First-principles data

* BeNi (Pm-3m): r²SCAN magnetic moment 0.0 μ_B/atom
* P4/nmm WO3(001) on Pnna GeAsSe(001): r²SCAN+rVV10 W_sep 0.225 J m-2, smallest cross-interface atomic separation 2.99 Å, interface dipole 0.656 eV
* V5B6 (Cmmm), (131) surface: r²SCAN work function 4.7 eV
* RhCoFeMn (F-43m): r²SCAN shear modulus μ 102 GPa, modulus of elasticity 260 GPa
* NaCl(100) grown on MgSe(100), coincidence cell 2: r²SCAN+rVV10 with HSE06 band edges band offset VBM(film) − VBM(substrate) -2.36 eV, band offset CBM(film) − CBM(substrate) 1.79 eV
* Au in contact with Si(111): r²SCAN with HSE06 band edges n-SBH 0.796 eV, p-SBH 0.323 eV [measured: Au on Si: Schottky barrier for electrons = 0.81 eV (single crystal, (100) face, 290 K, emitter diode of spin-valve transistor), Schottky barrier for holes = 0.35 eV (p-type)]
* P41212 SiO2(001) on Aea2 Si2CN4(100), fit 2: r²SCAN+rVV10 with HSE06 band edges band offset VBM(film) − VBM(substrate) -1.70 eV, band offset CBM(film) − CBM(substrate) 0.0835 eV
* Fm-3m LuS(100) on R-3c LaAlO3(01-12): r²SCAN+rVV10 smallest cross-interface atomic separation 2.00 Å
* WC(10-11) grown on hexagonal YSi2(10-11): r²SCAN+rVV10 W_sep 3.38 J m-2, smallest cross-interface atomic separation 2.47 Å, Φ(film) − Φ(substrate) 0.0647 eV
* RbCl(110) grown on RbHoSe2(10-14): r²SCAN+rVV10 W_sep 0.326 J m-2, smallest cross-interface atomic separation 2.86 Å, interface dipole -0.770 eV
* Pt(111) on Ca-ended CaSnO3(010) (orthorhombic perovskite structure): r²SCAN+rVV10 film–substrate separation 2.39 Å
* Au(110) on Bi2MgO6(110): r²SCAN+rVV10 with HSE06 band edges (remark: this method failed a lab check: a barrier's change between two metals on one substrate) n-SBH -0.865 eV, p-SBH 1.93 eV